Calculated properties

a-InGaZnO4 at a low density of 5.24 g/cm³, Ga atom (neighbours O at 1.84, 1.85, 1.89 and 2.03 Å; nearest metal In at 3.02 Å; 1.76 Å from the defect) at an O vacancy (charge +1; the missing O was bonded to 2 Ga and 1 Zn; nearest metals Ga at 1.8 Å, Ga at 1.8 Å, Zn at 2.2 Å, Ga at 3.2 Å and In at 3.4 Å)
functional: r2SCAN
remark: a learned potential made the glass; this form is never the stable one in HSE06
s-like net spin within the atom's PAW radius: 0.028 electrons
p spin population ρ_p inside the atom's PAW sphere: 0.038 electrons
spin-up minus spin-down d occupation in the atom's PAW sphere: 0.011 electrons